Simulation summary

We ran HSE06 hybrid DFT on Ag1 Cd1 Zr2 (P4/mmm, tetragonal) (in the unit cell of Zr2AgZn) and found that its lowest optical phonon at the zone centre (negative if imaginary) is 105.1 cm⁻¹.
When Al3 Ni1 Pt2 (R3m, rhombohedral) (+1% biaxial strain in (11-20), no Poisson relaxation) is calculated with r2SCAN meta-GGA, the density of states within about 0.2 eV of the Fermi level is 0.456 states/eV per atom, the energy relative to the unstrained cell is 3.180 meV/atom and the mean in-plane stress, positive in tension is 3.022 GPa.
We ran PET-OMAD-S (machine-learned potential) on Cd1 Cu2 S2 Se2 Sn1 (C2, monoclinic) (+1.5% biaxial strain in (001), no Poisson relaxation) and found that its energy relative to the unstrained cell is 4.438 meV/atom and its mean in-plane stress, positive in tension is 2.036 GPa.
When TiNb2Mo2N5 (P3m1) is calculated with vdW-DF3-opt2, the density of states within about 0.2 eV of the Fermi level is 0.395 states/eV per atom.
When zinc-blende CdS (ε_[110] = +2%, uniaxial) is calculated with DFT-LDA, the computed band gap is 0.74 eV. Measurements on unstrained CdS (zincblende, F-43m) find a band gap of 2.4 eV (300 K, direct).
We ran LDA+SOC on Al3 Mn1 Ti1 Zr2 (P6mm, hexagonal) and found that its net moment is 0.22 μB per atom.
When Ge1 Sb2 Se4 (R-3m, rhombohedral) is calculated with DFT-LDA, the volume is 24.3 Å³ per atom.
When At1 Cl2 Li3 (Imm2, orthorhombic) (+2.4% biaxial strain in (001), no Poisson relaxation) is calculated with DFT (PBEsol), the static permittivity is 6.1.
When Au3 In1 (Pmmn, orthorhombic) is calculated with HSE06 hybrid DFT, the lowest optical phonon at the zone centre (negative if imaginary) is 46.95 cm⁻¹.
When Mg1 P1 Sb1 Si1 (Cc, monoclinic) is calculated with r2SCAN meta-GGA (remark: doubtful), the mean electronic relative permittivity is 9.791 and the long-wavelength refractive index (mean over directions) is 3.129.
We ran PET-OMat-S+D3(BJ) (machine-learned potential) on HgSb2S4 (C2/m) and found that its lowest optical phonon at the zone centre (negative if imaginary) is 15.67 cm⁻¹.
When In1 Mg1 Zr2 (I4/mmm, tetragonal) is calculated with DFT (PBEsol), the bulk modulus is 88 GPa.